- Br-terminated Si(111) (one Br per surface Si atom), etch step (*Si)3SiBr + H2O(g) → (*Si)2SiBr(OH) + *SiH (H2O breaking the Si-Si back bond), cell area 1.15 nm²: HSE06-D3(BJ)//r2SCAN+rVV10 (remark: its k-points omit Γ, so the gap may be too wide) calculated band gap of the thin slab before the reaction step, including surface states 1.71 eV, slab HOMO energy vs. vacuum before the reaction step -6.01 eV, slab conduction band minimum (CBM) including surface states, relative to vacuum, before reaction -4.29 eV, calculated thin-slab bandgap (transition state, surface states included) 1.35 eV, calculated bandgap of the thin slab with surface states in the adsorbed-product configuration 1.84 eV
- (0001) face of beta-Si<sub>3</sub>N<sub>4</sub> carrying 6.0 NH<sub>2</sub> and 6.0 NH groups per square nanometer, etch step (*N)2(*NH)Si(OH) + H2O(g) → (*N)2Si(OH)2···*NH2 (H2O adding across the Si-N back bond (to *NH), with a neighbouring group of the surface as the proton's relay), cell area 1.50 nm²: r2SCAN+rVV10 calculated band gap of the thin slab before the reaction step, including surface states 3.91 eV, calculated thin-slab bandgap (transition state, surface states included) 3.59 eV, calculated bandgap of the thin slab with surface states in the adsorbed-product configuration 3.82 eV
- (101)-oriented SiO<sub>2</sub> in the alpha-cristobalite phase with 4.9 surface F atoms per nm², etch step (*O)SiF3 + CF2(g) → SiF3-CF2-*O (CF2 inserting into the Si-O back bond; once the site has reacted with 2 HF), cell area 1.63 nm²: r2SCAN+rVV10 calculated band gap of the thin slab before the reaction step, including surface states 6.90 eV, calculated thin-slab bandgap (transition state, surface states included) 4.93 eV, calculated bandgap of the thin slab with surface states in the adsorbed-product configuration 6.94 eV